{"formula": "B4Co6LuSc", "sg": "P6/mmm", "xc": "r²SCAN", "calculated density [g/cm3]": 8.33, "decomposition energy (negative if stable) [meV/atom]": 8, "E_coh [eV/atom]": 5.57, "D(E_F) [per eV per atom]": 0.35}
{"formula": "Bi4Ti3O12", "sg": "I4/mmm", "xc": "r²SCAN", "calculated density [g/cm3]": 8.18, "decomposition energy (negative if stable) [meV/atom]": 58, "E_coh [eV/atom]": 5.25, "experimental value": "density 7.96 g/cm³ (tetragonal)"}
{"formula": "CoLaNiP2", "sg": "I-4m2", "xc": "r²SCAN", "calculated density [g/cm3]": 6.56, "decomposition energy (negative if stable) [meV/atom]": 10, "E_coh [eV/atom]": 5.05, "D(E_F) [per eV per atom]": 0.42}
{"formula": "PbMnO3 (lead manganite)", "sg": "R-3", "xc": "r2SCAN+U", "calculated density [g/cm3]": 6.50}